Simulation summary

formula	symmetry	system	theory	remark	result
PtAg3	Pm-3m, cubic	r2SCAN structure	r2SCAN + SOC + Boltzmann transport with a constant mean free path	the same calculation in r2SCAN missed its lab check	ordinary Hall coefficient R_0 in the weak-field limit at 295 K (negative for electron-like carriers) -1.78 ×10⁻¹⁰ m³/C
TaB	Cmcm	axes c < a < b	PBEsol + Boltzmann transport with electron-phonon scattering	the same calculation in r2SCAN missed its lab check on Hall coefficients for a constant mean free path	ordinary R_H (B ∥ a, B → 0, 295 K) -5.18 ×10⁻¹⁰ m³/C; weak-field ordinary Hall coefficient at 295 K with the magnetic field along the b axis -3.08 ×10⁻¹⁰ m³/C; ordinary weak-field Hall coefficient at 295 K with the field along the c axis (negative for electron-like carriers) -7.97 ×10⁻¹⁰ m³/C; orientationally averaged weak-field ordinary Hall coefficient at 295 K -5.41 ×10⁻¹⁰ m³/C; phonon-limited Hall mobility at 295 K from direction-averaged transport coefficients 65 cm²/Vs
TaIrSi	Pnma, orthorhombic	r2SCAN structure, axes b < a < c	LAK + Boltzmann transport with a constant mean free path	the same calculation in r2SCAN missed its lab check; a component's sign depends on the scattering that is assumed	ordinary R_H (B ∥ a, B → 0, 295 K) -1.96 ×10⁻¹⁰ m³/C; weak-field ordinary Hall coefficient at 295 K with the magnetic field along the b axis 3.65 ×10⁻¹⁰ m³/C; ordinary weak-field Hall coefficient at 295 K with the field along the c axis (negative for electron-like carriers) -11.6 ×10⁻¹⁰ m³/C; orientationally averaged weak-field ordinary Hall coefficient at 295 K -3.29 ×10⁻¹⁰ m³/C
rock-salt yttrium monophosphide	Fm-3m, cubic	-	PBEsol + Boltzmann transport with electron-phonon scattering	the same calculation in r2SCAN missed its lab check on Hall coefficients for a constant mean free path; may not be converged	ordinary Hall coefficient R_0 in the weak-field limit at 295 K (negative for electron-like carriers) -0.847 ×10⁻¹⁰ m³/C; phonon-limited μ_H(295 K) 4.4 cm²/Vs
ilmenite-type silver bismuthate	-	r2SCAN structure	r2SCAN + Boltzmann transport with a constant mean free path	this method missed its lab check; its Fermi surface is small, so slight doping could change this greatly	ordinary R_H (B ∥ a, B → 0, 295 K) -10.3 ×10⁻¹⁰ m³/C; ordinary weak-field Hall coefficient at 295 K with the field along the c axis (negative for electron-like carriers) -113 ×10⁻¹⁰ m³/C; orientationally averaged weak-field ordinary Hall coefficient at 295 K -44.5 ×10⁻¹⁰ m³/C
AuCu3-type LuPt3	-	r2SCAN structure	r2SCAN + Boltzmann transport with a constant mean free path	this method missed its lab check	ordinary Hall coefficient R_0 in the weak-field limit at 295 K (negative for electron-like carriers) 3.29 ×10⁻¹⁰ m³/C
Zr2Zn	I4/mmm, tetragonal	-	r2SCAN + Boltzmann transport with electron-phonon scattering	this method missed its lab check on Hall coefficients for a constant mean free path; the lattice has imaginary phonons at 295 K in one or more functionals	ordinary R_H (B ∥ a, B → 0, 295 K) -3.01 ×10⁻¹⁰ m³/C; ordinary weak-field Hall coefficient at 295 K with the field along the c axis (negative for electron-like carriers) -3.17 ×10⁻¹⁰ m³/C; orientationally averaged weak-field ordinary Hall coefficient at 295 K -3.06 ×10⁻¹⁰ m³/C; phonon-limited Hall mobility at 295 K from direction-averaged transport coefficients 5.4 cm²/Vs
Chevrel phase InMo6Se8	R-3, rhombohedral	r2SCAN structure	PBEsol + Boltzmann transport with a constant relaxation time	the same calculation in r2SCAN missed its lab check on Hall coefficients for a constant mean free path; a component's sign depends on the scattering that is assumed	ordinary R_H (B ∥ a, B → 0, 295 K) -12.6 ×10⁻¹⁰ m³/C; ordinary weak-field Hall coefficient at 295 K with the field along the c axis (negative for electron-like carriers) -11.1 ×10⁻¹⁰ m³/C; orientationally averaged weak-field ordinary Hall coefficient at 295 K -12.1 ×10⁻¹⁰ m³/C
Mg2Ir5GeB2	P4/mbm, tetragonal	r2SCAN structure	PBEsol + Boltzmann transport with a constant mean free path	the same calculation in r2SCAN missed its lab check; a component's sign depends on the scattering that is assumed; so anisotropic that a polycrystal's value can lie far from the mean	ordinary R_H (B ∥ a, B → 0, 295 K) 3.00 ×10⁻¹⁰ m³/C; ordinary weak-field Hall coefficient at 295 K with the field along the c axis (negative for electron-like carriers) -5.64 ×10⁻¹⁰ m³/C; orientationally averaged weak-field ordinary Hall coefficient at 295 K 0.116 ×10⁻¹⁰ m³/C
CaAu5	F-43m, cubic	r2SCAN structure	LAK + Boltzmann transport with a constant mean free path	the same calculation in r2SCAN missed its lab check	ordinary Hall coefficient R_0 in the weak-field limit at 295 K (negative for electron-like carriers) -0.798 ×10⁻¹⁰ m³/C
Nb4CoSi	P4/mcc, tetragonal	r2SCAN structure	r2SCAN + Boltzmann transport with a constant mean free path	this method missed its lab check; a component's sign depends on the scattering that is assumed; the bands' parts of the mean Hall coefficient nearly cancel, so unequal scattering could change even its sign	ordinary R_H (B ∥ a, B → 0, 295 K) 2.71 ×10⁻¹⁰ m³/C; ordinary weak-field Hall coefficient at 295 K with the field along the c axis (negative for electron-like carriers) -0.322 ×10⁻¹⁰ m³/C; orientationally averaged weak-field ordinary Hall coefficient at 295 K 1.70 ×10⁻¹⁰ m³/C
Hf4Al3	P6/mmm, hexagonal	r2SCAN structure	PBEsol + Boltzmann transport with a constant mean free path	the same calculation in r2SCAN missed its lab check; the mean Hall coefficient's sign depends on the scattering that is assumed; so anisotropic that a polycrystal's value can lie far from the mean	ordinary R_H (B ∥ a, B → 0, 295 K) 3.21 ×10⁻¹⁰ m³/C; ordinary weak-field Hall coefficient at 295 K with the field along the c axis (negative for electron-like carriers) -0.535 ×10⁻¹⁰ m³/C; orientationally averaged weak-field ordinary Hall coefficient at 295 K 1.96 ×10⁻¹⁰ m³/C
copper monoselenide	Cmcm, orthorhombic	r2SCAN structure, axes a < b < c	HSE06 + Boltzmann transport with a constant mean free path	the same calculation in r2SCAN missed its lab check; a component's sign depends on the scattering that is assumed; so anisotropic that a polycrystal's value can lie far from the mean	ordinary R_H (B ∥ a, B → 0, 295 K) 1.59 ×10⁻¹⁰ m³/C; weak-field ordinary Hall coefficient at 295 K with the magnetic field along the b axis 8.03 ×10⁻¹⁰ m³/C; ordinary weak-field Hall coefficient at 295 K with the field along the c axis (negative for electron-like carriers) 7.69 ×10⁻¹⁰ m³/C; orientationally averaged weak-field ordinary Hall coefficient at 295 K 5.77 ×10⁻¹⁰ m³/C
C14 SrMg2	P6_3/mmc, hexagonal	r2SCAN structure	LAK + Boltzmann transport with a constant mean free path	the same calculation in r2SCAN missed its lab check	ordinary R_H (B ∥ a, B → 0, 295 K) 10.8 ×10⁻¹⁰ m³/C; ordinary weak-field Hall coefficient at 295 K with the field along the c axis (negative for electron-like carriers) 2.40 ×10⁻¹⁰ m³/C; orientationally averaged weak-field ordinary Hall coefficient at 295 K 7.98 ×10⁻¹⁰ m³/C
Hf5NiSb3	P6_3/mcm, hexagonal	r2SCAN structure	HSE06 + Boltzmann transport with a constant relaxation time	the same calculation in r2SCAN missed its lab check on Hall coefficients for a constant mean free path; the mean Hall coefficient's sign depends on the scattering that is assumed; so anisotropic that a polycrystal's value can lie far from the mean	ordinary R_H (B ∥ a, B → 0, 295 K) 0.891 ×10⁻¹⁰ m³/C; ordinary weak-field Hall coefficient at 295 K with the field along the c axis (negative for electron-like carriers) -10.9 ×10⁻¹⁰ m³/C; orientationally averaged weak-field ordinary Hall coefficient at 295 K -3.02 ×10⁻¹⁰ m³/C
Ca3Ir4Ge4	I-43m	r2SCAN structure	LAK + Boltzmann transport with a constant mean free path	the same calculation in r2SCAN missed its lab check	ordinary Hall coefficient R_0 in the weak-field limit at 295 K (negative for electron-like carriers) -2.42 ×10⁻¹⁰ m³/C
Hf5Rh2In4	Pbam, orthorhombic	r2SCAN structure, axes c < a < b	PBEsol + Boltzmann transport with a constant mean free path	the same calculation in r2SCAN missed its lab check; the mean Hall coefficient's sign depends on the scattering that is assumed; may not be converged; so anisotropic that a polycrystal's value can lie far from the mean	ordinary R_H (B ∥ a, B → 0, 295 K) -7.04 ×10⁻¹⁰ m³/C; weak-field ordinary Hall coefficient at 295 K with the magnetic field along the b axis -5.41 ×10⁻¹⁰ m³/C; ordinary weak-field Hall coefficient at 295 K with the field along the c axis (negative for electron-like carriers) -19.7 ×10⁻¹⁰ m³/C; orientationally averaged weak-field ordinary Hall coefficient at 295 K -10.7 ×10⁻¹⁰ m³/C
Ir3Si	I4/mcm, tetragonal	r2SCAN structure	r2SCAN + SOC + Boltzmann transport with a constant mean free path	the same calculation in r2SCAN missed its lab check; the mean Hall coefficient's sign depends on the scattering that is assumed	ordinary R_H (B ∥ a, B → 0, 295 K) 1.56 ×10⁻¹⁰ m³/C; ordinary weak-field Hall coefficient at 295 K with the field along the c axis (negative for electron-like carriers) 3.43 ×10⁻¹⁰ m³/C; orientationally averaged weak-field ordinary Hall coefficient at 295 K 2.18 ×10⁻¹⁰ m³/C
Sc5Pd4Si6	Immm, orthorhombic	r2SCAN structure, axes a < b < c	r2SCAN + SOC + Boltzmann transport with a constant relaxation time	the same calculation in r2SCAN missed its lab check on Hall coefficients for a constant mean free path; so anisotropic that a polycrystal's value can lie far from the mean	ordinary R_H (B ∥ a, B → 0, 295 K) -9.39 ×10⁻¹⁰ m³/C; weak-field ordinary Hall coefficient at 295 K with the magnetic field along the b axis 14.2 ×10⁻¹⁰ m³/C; ordinary weak-field Hall coefficient at 295 K with the field along the c axis (negative for electron-like carriers) 17.9 ×10⁻¹⁰ m³/C; orientationally averaged weak-field ordinary Hall coefficient at 295 K 7.58 ×10⁻¹⁰ m³/C
LaNiZn	P-62m, hexagonal	r2SCAN structure	PBEsol + Boltzmann transport with a constant mean free path	the same calculation in r2SCAN missed its lab check	ordinary R_H (B ∥ a, B → 0, 295 K) -1.68 ×10⁻¹⁰ m³/C; ordinary weak-field Hall coefficient at 295 K with the field along the c axis (negative for electron-like carriers) 2.77 ×10⁻¹⁰ m³/C; orientationally averaged weak-field ordinary Hall coefficient at 295 K -0.200 ×10⁻¹⁰ m³/C
LiRuSn4	I4/mcm, tetragonal	r2SCAN structure	r2SCAN + SOC + Boltzmann transport with a constant mean free path	the same calculation in r2SCAN missed its lab check; so anisotropic that a polycrystal's value can lie far from the mean	ordinary R_H (B ∥ a, B → 0, 295 K) 7.22 ×10⁻¹⁰ m³/C; ordinary weak-field Hall coefficient at 295 K with the field along the c axis (negative for electron-like carriers) 15.0 ×10⁻¹⁰ m³/C; orientationally averaged weak-field ordinary Hall coefficient at 295 K 9.81 ×10⁻¹⁰ m³/C
Hg3Tl	Pm-3m	-	PBEsol + Boltzmann transport with electron-phonon scattering	the same calculation in r2SCAN missed its lab check on Hall coefficients for a constant mean free path	ordinary Hall coefficient R_0 in the weak-field limit at 295 K (negative for electron-like carriers) -3.80 ×10⁻¹⁰ m³/C; phonon-limited μ_H(295 K) 18 cm²/Vs
ScCuGe	P-62m, hexagonal	r2SCAN structure	PBEsol + Boltzmann transport with a constant mean free path	the same calculation in r2SCAN missed its lab check; the mean Hall coefficient's sign depends on the scattering that is assumed; so anisotropic that a polycrystal's value can lie far from the mean	ordinary R_H (B ∥ a, B → 0, 295 K) -12.8 ×10⁻¹⁰ m³/C; ordinary weak-field Hall coefficient at 295 K with the field along the c axis (negative for electron-like carriers) 29.1 ×10⁻¹⁰ m³/C; orientationally averaged weak-field ordinary Hall coefficient at 295 K 1.18 ×10⁻¹⁰ m³/C
V2GaC	P63/mmc	r2SCAN structure	r2SCAN + Boltzmann transport with a constant relaxation time	this method missed its lab check on Hall coefficients for a constant mean free path	ordinary R_H (B ∥ a, B → 0, 295 K) -3.35 ×10⁻¹⁰ m³/C; ordinary weak-field Hall coefficient at 295 K with the field along the c axis (negative for electron-like carriers) 0.033 ×10⁻¹⁰ m³/C; orientationally averaged weak-field ordinary Hall coefficient at 295 K -2.22 ×10⁻¹⁰ m³/C
ScPt2In	Fm-3m	r2SCAN structure	HSE06 + Boltzmann transport with a constant relaxation time	the same calculation in r2SCAN missed its lab check on Hall coefficients for a constant mean free path; the lattice has imaginary phonons at 295 K in one or more functionals	ordinary Hall coefficient R_0 in the weak-field limit at 295 K (negative for electron-like carriers) 0.534 ×10⁻¹⁰ m³/C
Ti6Si2B	P-62m, hexagonal	r2SCAN structure	PBEsol + Boltzmann transport with a constant relaxation time	the same calculation in r2SCAN missed its lab check on Hall coefficients for a constant mean free path; so anisotropic that a polycrystal's value can lie far from the mean	ordinary R_H (B ∥ a, B → 0, 295 K) 1.83 ×10⁻¹⁰ m³/C; ordinary weak-field Hall coefficient at 295 K with the field along the c axis (negative for electron-like carriers) 7.64 ×10⁻¹⁰ m³/C; orientationally averaged weak-field ordinary Hall coefficient at 295 K 3.77 ×10⁻¹⁰ m³/C
Rh3In2S2 shandite	-	r2SCAN structure	r2SCAN + Boltzmann transport with a constant mean free path	this method missed its lab check	ordinary R_H (B ∥ a, B → 0, 295 K) 4.18 ×10⁻¹⁰ m³/C; ordinary weak-field Hall coefficient at 295 K with the field along the c axis (negative for electron-like carriers) 7.20 ×10⁻¹⁰ m³/C; orientationally averaged weak-field ordinary Hall coefficient at 295 K 5.18 ×10⁻¹⁰ m³/C
Ti2Cd	I4/mmm, tetragonal	r2SCAN structure	r2SCAN + SOC + Boltzmann transport with a constant mean free path	the same calculation in r2SCAN missed its lab check; a component's sign depends on the scattering that is assumed	ordinary R_H (B ∥ a, B → 0, 295 K) 8.03 ×10⁻¹⁰ m³/C; ordinary weak-field Hall coefficient at 295 K with the field along the c axis (negative for electron-like carriers) -6.90 ×10⁻¹⁰ m³/C; orientationally averaged weak-field ordinary Hall coefficient at 295 K 3.05 ×10⁻¹⁰ m³/C
LuRhGe	Pnma	r2SCAN structure, axes b < a < c	r2SCAN + Boltzmann transport with a constant mean free path	this method missed its lab check; the bands' parts of the mean Hall coefficient nearly cancel, so unequal scattering could change even its sign	ordinary R_H (B ∥ a, B → 0, 295 K) 3.47 ×10⁻¹⁰ m³/C; weak-field ordinary Hall coefficient at 295 K with the magnetic field along the b axis 2.01 ×10⁻¹⁰ m³/C; ordinary weak-field Hall coefficient at 295 K with the field along the c axis (negative for electron-like carriers) -5.17 ×10⁻¹⁰ m³/C; orientationally averaged weak-field ordinary Hall coefficient at 295 K 0.107 ×10⁻¹⁰ m³/C
C16 Zr2Rh	-	r2SCAN structure	r2SCAN + Boltzmann transport with a constant relaxation time	this method missed its lab check on Hall coefficients for a constant mean free path; the lattice has imaginary phonons at 295 K in one or more functionals	ordinary R_H (B ∥ a, B → 0, 295 K) 1.63 ×10⁻¹⁰ m³/C; ordinary weak-field Hall coefficient at 295 K with the field along the c axis (negative for electron-like carriers) -2.61 ×10⁻¹⁰ m³/C; orientationally averaged weak-field ordinary Hall coefficient at 295 K 0.220 ×10⁻¹⁰ m³/C
ZrTi2Ga4	I4/mmm, tetragonal	r2SCAN structure	r2SCAN + Boltzmann transport with a constant mean free path	this method missed its lab check; so anisotropic that a polycrystal's value can lie far from the mean	ordinary R_H (B ∥ a, B → 0, 295 K) 3.07 ×10⁻¹⁰ m³/C; ordinary weak-field Hall coefficient at 295 K with the field along the c axis (negative for electron-like carriers) 1.42 ×10⁻¹⁰ m³/C; orientationally averaged weak-field ordinary Hall coefficient at 295 K 2.52 ×10⁻¹⁰ m³/C
CoIn3	P42/mnm	r2SCAN structure	HSE06 + Boltzmann transport with a constant mean free path	the same calculation in r2SCAN missed its lab check; the mean Hall coefficient's sign depends on the scattering that is assumed	ordinary R_H (B ∥ a, B → 0, 295 K) 9.09 ×10⁻¹⁰ m³/C; ordinary weak-field Hall coefficient at 295 K with the field along the c axis (negative for electron-like carriers) -3.16 ×10⁻¹⁰ m³/C; orientationally averaged weak-field ordinary Hall coefficient at 295 K 5.00 ×10⁻¹⁰ m³/C